First-principles data

Crystal	Space group	System	Method	Result	lab value
LaCuSb2O7Cl	P4/mmm, #123	-	r²SCAN	unit cell dimension a 3.879 Å; lattice constant c 11.76 Å; ρ 5.572 g/cc; nearest-neighbor distance averaged over all atoms 2.057 Å; minimum first-shell coordination distance d_min of La 2.606 Å; longest La bond length in the first coordination shell 2.743 Å	-
RuGa2	P4/mmm, #123	-	OFR2	volume per atom 15.9 Å^3/atom	-
C12H12N2S2	P-1	at 3 GPa	DFT-LDA	average electron effective mass 0.95 m₀	-
Ta3W2Mo3	Pmmm	+2% biaxial strain in the (001) plane	DFT-LDA	computed bandgap 0.00 eV	-
Zr3TiPt4Pd8	I4/mmm	-	GAM	formation energy per atom -0.71 eV per atom	-
ZrCu2Si	P6_3/mmc, #194	-	GGA-PBEsol	volume per atom 14.4 Å^3/atom	-
Fe2Pd3Ni3	Pm, #6	biaxially strained by -1.5% in the (001) plane	PBEsol+DMFT	long-time d-shell moment in the paramagnet (maximum over sites) 2.455 μB; maximum short-time (τ = 0) d-shell moment 2.727 μB	-
Hf4CN	I-4m2, #119	-	MACE-MPA-0 (machine-learned potential)	lowest optical-branch frequency at the BZ center (negative for an imaginary mode) 95.79 cm^-1	-
Pb4CdS2Se3	R3m, #160	under 2 GPa	GGA-PBEsol	unit cell dimension a 4.150 Å; lattice constant c 50.67 Å; ρ 8.186 g/cc; nearest-neighbor distance averaged over all atoms 2.898 Å; minimum first-shell coordination distance d_min of Pb 2.911 Å; longest Pb bond length in the first coordination shell 3.009 Å	-
Ti8Fe6IrPt	I4/mmm, #139	-	PET-OMat-S (machine-learned potential)	volume per atom 13.5 Å^3/atom	-
TaMoAuAl5	Pmm2, #25	biaxially strained by -0.5% in the (100) plane	r²SCAN	D(E) averaged from about 0.2 eV below to about 0.2 eV above E_F 0.291 states/eV per atom; E(ε) − E(0) 0.603 meV/atom; mean in-plane stress σ_∥ (positive = tensile) -1.206 GPa	-
Ti3Fe2Pd	P4/mmm, #123	-	OFR2	volume per atom 13.4 Å^3/atom	-
Cr3Te4	R-3	on the lattice of Mo3Te4	PET-OMat-S (machine-learned potential)	Voigt–Reuss–Hill shear modulus 14.34 GPa; Hill-averaged Young's modulus 33.40 GPa; C11 36.28 GPa; C12 4.31 GPa; C13 7.91 GPa; C33 36.83 GPa	-
Lu3O	P63/mcm	-	HSE	C33 153.4 GPa; C44 51.98 GPa; Voigt-Reuss-Hill Poisson ratio ν_VRH 0.244; aggregate compressional wave velocity V_P 3.615 km/s; transverse sound velocity v_t of the polycrystalline aggregate 2.103 km/s; Debye temperature from elastic constants 247.6 K	-
In3AlGa2N3Sb3	P31m	-	HSE	computed bandgap 0.00 eV	-
Li5AgO4	C2/m	-	SevenNet-l3i5 (machine-learned potential)	lowest optical-branch frequency at the BZ center (negative for an imaginary mode) 175.0 cm^-1	-
PbGe3Se2Te2	Fmm2, #42	-	HISS	volume per atom 28.3 Å^3/atom	-
ordered Ge0.6Sn0.4Se0.2Te0.8	Imm2, #44	biaxially strained by +1% in the (001) plane	SOGGA	volume per atom 27.0 Å^3/atom	-
germanium (Ge)	P4_32_12, #96	biaxially strained by +3% in the (100) plane	GGA-PBEsol	strong-absorption onset (α = 10 μm⁻¹) 0.943 eV; reflectance at 589 nm 64.54 %; refractive index at 589 nm 5.379; 589 nm extinction coefficient 4.470; refractive index at 193 nm 0.746; 193 nm extinction coefficient 2.411	unstrained Ge (phase not stated): refractive index = 4.0032 (at 10000 nm, 293 K, mean of ten samples)
YBi3Mo4N12	C2, #5	-	r²SCAN	volume per atom 15.8 Å^3/atom	-
Y4Co2Sn5	C2/m, #12	+1% biaxial strain parallel to (010), zero out-of-plane strain	HSE	computed bandgap 0.00 eV	-
MgY2SiO6	R-3	-	RPA@r2SCAN	formation energy per atom -3.48 eV per atom	-
AgNiRhCl6	P-31m, #162	constrained to the KNiRhCl6 lattice	HSE	computed bandgap 2.41 eV	-
LuV2	P6/mmm	-	HISS	computed bandgap 0.00 eV	-